First-principles data

Calculations on SSeTi (space group P6₃mc) with PBE+D3(BJ) yield a density of states within about 0.2 eV of the Fermi energy of 0.267 states/eV per atom.
Calculations on O₈Pt₃Sr₂ (space group R-3m) with PBE yield a theoretical density of 7.732 g/cm^3, an average nearest-neighbor distance of 2.109 Å, an a-axis length of 6.395 Å, a unit cell dimension c of 16.16 Å and an average bond length from Sr to its 6 closest atoms of 2.493 Å.
With rev-vdW-DF2, we obtain for a sheet of ScGeBiTe4 (space group R3m) (1 layer) an average nearest-neighbor distance of 2.963 Å, a vertical distance between the top and bottom atoms of 10.72 Å and an a-axis length of 4.247 Å.
With vdW-DF-cx, we obtain for the (100) face of monoclinic aluminum orthoniobate (space group C2/m) (d_slab = 17.4 Å) an E_vac − E_CBM of 4.50 eV.
Calculations on Al₄As₃Ga₄P₅ (space group Cm) with PW91 yield a computed width of the largest electronic gap close to EF of 1.326 eV and a computed gap between the highest occupied and lowest unoccupied levels of 1.326 eV.
Calculations on a nanosheet of BiSbSnTe₄ (space group R3m) (2 ML) with HSEsol (remark: doubtful) yield a VBM depth below vacuum of 5.15 eV.
With AM05, we obtain for the (11-20) face of Cd₅S₄Se (space group R3m) (d_slab = 6.2 Å) (remark: doubtful: it includes the strain energy of another functional's geometry) a γ_surf of 0.43 J/m^2.
With PBE, we obtain for the (001) face of La₂O₆S (space group C2/c) (d_slab = 12.1 Å) an E_vac − E_CBM of 1.09 eV.
With r2SCAN, we obtain for the neutral Liᵢ defect in pyrite-type magnesium dioxide (24 atoms per supercell) a total magnetic moment per cell of 1 μ_B and a largest single-site spin moment (m_max) of 0.145 μ_B.
Calculations on the neutral Vac_{Se} defect (site 4 of 4) in a sheet of Mo₃Se₈Ta (36 atoms per supercell) with r2SCAN yield a vertical distance between the top and bottom atoms of 3.544 Å, an average outward displacement of the defect's nearest neighbors of -0.077 Å and a largest host-atom relaxation distance of 0.206 Å.
With PBEsol, we obtain for the H_{O} defect in rubidium fluorosulfite (space group P2₁/m) (x_H = 25%) (remark: doubtful) a total magnetic moment per cell of 0.200 μ_B and a largest single-site spin moment (m_max) of 0.043 μ_B.
With PBE, we obtain for the (0001) face of scandium sesquioxide (space group P-3m1) (d_slab = 22.2 Å) a VBM depth below vacuum of 6.81 eV.